First-principles data

| Formula | Symmetry | Functional | Volume [Å³/atom] |
|---|---|---|---|
| ScZnAu4 | Cmmm | DFT (r2SCAN) | 17.5 |